{"formula": "indium gallium oxide (amorphous, 1 In per 2 Ga)", "case": "O atom (bonded to 1 In and 2 Ga; 2.61 Å from the defect) at an O vacancy holding one H (charge +1; as H on metal; the missing O was bonded to 1 In and 3 Ga; nearest metals Ga at 1.9 Å, Ga at 1.9 Å, Ga at 2.4 Å, In at 2.7 Å and Ga at 3.2 Å)", "xc": "LAK on r²SCAN geometries", "remark": "such values missed their lab check; a learned potential made the glass", "C_Q(¹⁷O) [MHz]": 5.28}
{"formula": "amorphous mixed oxide of indium, gallium and zinc in the atomic proportions 2:3:1", "case": "O atom (bonded to 1 In and 2 Ga at 1.88 to 2.21 Å), melt-quench model no. 3, without defects", "xc": "LAK on r²SCAN geometries", "remark": "such values missed their lab check; a learned potential made the glass", "C_Q(¹⁷O) [MHz]": 3.59}
{"formula": "amorphous In-Ga oxide (In:Ga = 3:1)", "case": "O atom (bonded to 3 In and 1 Ga at 1.86 to 2.40 Å), defect-free, quenched sample 7", "xc": "r²SCAN with semicore states", "remark": "such values missed their lab check; a learned potential made the glass", "C_Q(¹⁷O) [MHz]": -2.97}
{"formula": "gallium zinc oxide (amorphous, 1 Ga per 1 Zn)", "case": "O atom (bonded to 1 Ga and 2 Zn; 3.12 Å from the defect) at an O vacancy (charge +2; the missing O was bonded to 2 Ga and 1 Zn; nearest metals Ga at 1.8 Å, Zn at 2.5 Å, Ga at 2.6 Å, Ga at 2.7 Å and Ga at 3.4 Å)", "xc": "r2SCAN meta-GGA", "remark": "such values missed their lab check; a learned potential made the glass; includes a lasting rearrangement of the glass; the sign means little, as η is near 1", "C_Q(¹⁷O) [MHz]": -4.02, "η (EFG)": 0.94}
{"formula": "amorphous mixed oxide of indium, gallium and zinc in the atomic proportions 5:1:3", "case": "O atom (bonded to 2 In and 2 Zn at 2.03 to 2.32 Å), melt-quench model no. 5, without defects", "xc": "LAK on r²SCAN geometries", "remark": "such values missed their lab check; a learned potential made the glass", "C_Q(¹⁷O) [MHz]": 4.15}
{"formula": "amorphous mixed oxide of indium, gallium and zinc in the atomic proportions 1:3:2", "case": "O atom (bonded to 1 In, 1 Ga and 2 Zn; 3.12 Å from the defect) at an O vacancy (charge 0; the missing O was bonded to 1 In and 2 Ga; nearest metals Ga at 1.6 Å, Ga at 1.8 Å, In at 2.5 Å, Ga at 3.0 Å and Zn at 3.2 Å)", "xc": "LAK on r²SCAN geometries", "remark": "such values missed their lab check; a learned potential made the glass", "C_Q(¹⁷O) [MHz]": 2.59}
{"formula": "amorphous mixed oxide of indium, gallium and zinc in the atomic proportions 1:4:1", "case": "O atom (bonded to 3 Ga; 2.81 Å from the defect) at an O vacancy (charge +2; the missing O was bonded to 1 In and 2 Ga; nearest metals Ga at 2.1 Å, In at 2.1 Å, Ga at 2.6 Å, Ga at 3.0 Å and In at 3.5 Å)", "xc": "HSE06 on r²SCAN geometries", "remark": "such values missed their lab check; a learned potential made the glass", "C_Q(¹⁷O) [MHz]": 4.98}
{"formula": "indium zinc oxide (amorphous, 2 In per 1 Zn)", "case": "O atom (bonded to 4 Zn; 2.41 Å from the defect) at interstitial H (charge -1; as a hydroxyl; nearest metals Zn at 2.5 Å, In at 2.5 Å, Zn at 2.5 Å, In at 2.9 Å and Zn at 3.1 Å)", "xc": "HSE06 on r²SCAN geometries", "remark": "such values missed their lab check; a learned potential made the glass; it may ionize in a larger cell; metals trap two of the electrons, and in HSE06 such forms are almost never as stable as charge +1", "C_Q(¹⁷O) [MHz]": 2.54}
{"formula": "gallium zinc oxide (amorphous, 5 Ga per 1 Zn)", "case": "O atom (bonded to 3 Ga; 3.50 Å from the defect) at interstitial H (charge +1; as a hydroxyl; nearest metals Ga at 2.5 Å, Ga at 2.5 Å, Ga at 2.8 Å, Zn at 3.1 Å and Zn at 3.3 Å)", "xc": "r2SCAN meta-GGA", "remark": "such values missed their lab check; a learned potential made the glass", "C_Q(¹⁷O) [MHz]": 6.45, "η (EFG)": 0.16}
{"formula": "amorphous In-Ga oxide (In:Ga = 2:1)", "case": "O atom (bonded to 3 In and 1 Ga; 3.21 Å from the defect) at an O vacancy (charge 0; the missing O was bonded to 3 In; nearest metals In at 1.6 Å, In at 1.9 Å, In at 2.3 Å, In at 3.3 Å and In at 3.5 Å)", "xc": "LAK on r²SCAN geometries", "remark": "such values missed their lab check; a learned potential made the glass", "C_Q(¹⁷O) [MHz]": 1.86}
{"formula": "am-Ga₂O₃", "case": "O atom (bonded to 3 Ga; 3.16 Å from the defect) at an O vacancy (charge +2; the missing O was bonded to 2 Ga; nearest metals Ga at 2.5 Å, Ga at 2.9 Å, Ga at 3.2 Å, Ga at 3.4 Å and Ga at 3.6 Å)", "xc": "LAK on r²SCAN geometries", "remark": "such values missed their lab check; a learned potential made the glass; includes a lasting rearrangement of the glass", "C_Q(¹⁷O) [MHz]": 6.63}
{"formula": "amorphous InGaZnO₄ cooled from the melt at 3 K/ps", "case": "O atom (bonded to 2 In and 2 Zn; to 3 In and 1 Zn without the defect; 2.64 Å from the defect) at interstitial H (charge +1; as a hydroxyl; nearest metals Ga at 2.4 Å, Zn at 2.5 Å, In at 2.9 Å, Zn at 3.0 Å and Ga at 3.3 Å)", "xc": "r2SCAN meta-GGA", "remark": "such values missed their lab check; a learned potential made the glass", "C_Q(¹⁷O) [MHz]": 3.18, "η (EFG)": 0.87}